DFT results

LaPtAuAl5 (Imm2, No. 44) by r2SCAN → states at Fermi level with spin-orbit coupling 0.29 per eV per atom
Sc2MgIr4Ga (P4/mmm) by r2SCAN → states at Fermi level with spin-orbit coupling 0.28 per eV per atom
SrCuSb (I41md, No. 109) by r2SCAN+rVV10 → states at Fermi level with spin-orbit coupling 0.18 per eV per atom
Ir2ZnSn (I4/mmm, No. 139) by r2SCAN → states at Fermi level with spin-orbit coupling 0.27 per eV per atom
Fe3Pd6Au (P21/m, No. 11) by r2SCAN → states at Fermi level with spin-orbit coupling 0.51 per eV per atom
YRh2Sn (P4/mmm, No. 123) by r2SCAN → states at Fermi level with spin-orbit coupling 0.54 per eV per atom
Ta2NiSe7 (C2/m, No. 12) by r2SCAN+rVV10 → states at Fermi level with spin-orbit coupling 0.11 per eV per atom
Sr6AuN (C2/m, No. 12) by r2SCAN+rVV10 → states at Fermi level with spin-orbit coupling 0.64 per eV per atom